Simulation summary

compound	space group	case	functional	remark	substitution energy E_sub [eV]
ScNi₂Ag	P4/mmm	hafnium incorporated on the scandium sublattice (Hf_Sc), 1-in-8 replacement	DFT-PBEsol	-	0.5
FeF3	I41/amd	Mn substituting for Fe, 1 in 8	r2SCAN+rVV10	-	-0.9
beta-Li₃TaO₄	-	cobalt incorporated on the lithium sublattice (Co_Li) (site 3 of 3), 1-in-12 replacement	DFT-PBEsol	-	3.9
Nb₄O₅	P4₂/nmc	antimony incorporated on the niobium sublattice (Sb_Nb), 1-in-16 replacement	DFT (r2SCAN)	-	4.3
Sr₃Mg₂	P4/mbm	calcium incorporated on the strontium sublattice (Ca_Sr) (4-fold site), 1-in-18 replacement	mBEEF	doubtful: it includes the strain energy of another functional's geometry	0.0
LaAuSTe	Pbcm	bromine incorporated on the sulfur sublattice (Br_S), 1-in-8 replacement	DFT (r2SCAN)	-	0.7
FeNbO₄	C2/m	sulfur incorporated on the oxygen sublattice (S_O) (site 2 of 4), 1-in-24 replacement	DFT (r2SCAN)	not the ground state; doubtful: two programs disagree under PBEsol	3.5
B2 IrAl	Pm-3m	palladium incorporated on the iridium sublattice (Pd_Ir), 1-in-16 replacement	DFT-PBEsol	-	0.4